Calculated properties

amorphous Ga-Zn-O with Ga:Zn = 2:1, O atom (neighbours Ga at 1.85 Å (which has 5 O), Ga at 1.86 Å (5 O), Zn at 1.87 Å (4 O)), melt-quench model no. 2, without defects, 1 eV smearing, energy calibration from the experimental ZnO peak position by r2SCAN with half a core hole (remark: such values missed their lab check; a learned potential made the glass) → onset of the O K-edge absorption (where the cross-section reaches 0.25 Mb) 532.73 eV, centroid of the O K-edge absorption (over 528 to 548 eV) 539.55 eV, peak energy of the O K-edge absorption (1st of 3 peaks) 535.6 eV, peak energy of the O K-edge absorption (2nd of 3 peaks) 542.6 eV, peak energy of the O K-edge absorption (3rd of 3 peaks) 546.7 eV
*CH2CCH → *CH2 + *CHC on the Al-terminated (100) facet of NiAl by r2SCAN+rVV10//rev-vdW-DF2 (remark: the same calculation in rev-vdW-DF2 missed its lab check) → activation barrier from the adsorbed reactant 2.03 eV
α-Al2O3(0001) slab with a fluorinated surface holding 15.3 F per nm², ligand transfer F* + Al(CH3)3 → CH3* + AlF(CH3)2, which hands CH3 to a top Al atom (originally bonded to 3 O and 3 F; already with 1 CH3 in place of as many F), lateral cell area of 1.37 nm² by rev-vdW-DF2//r2SCAN+rVV10 (remark: r2SCAN+rVV10 missed its lab check on barriers; a surface atom is also pulled from its site; other bonds change too) → activation barrier (from the adsorbed state) 2.03 eV, transition-state energy (relative to the separated reactants) 1.65 eV, reverse barrier (from the adsorbed products) 1.45 eV
AlN, layered hexagonal, buckling suppressed by constraint, cation-site dopants Ca (8.33%) and Ti (8.33%), in-plane lattice fixed to that of wurtzite (0001) at -1% biaxial strain, one Al40Ca4Ti4N48 special quasirandom structure by r2SCAN+rVV10 → mean Bader charge of Al 2.52 e, mean Bader charge of Ca 1.34 e, mean Bader charge of Ti 2.05 e, mean Bader charge of N -2.38 e